{"formula": "rhombohedral KBiSTe", "sg": "#160", "case": "R3m order with 50% unlike pairs", "xc": "LDA", "energy relative to the R3m order with 33% unlike pairs [meV/atom]": 17.58}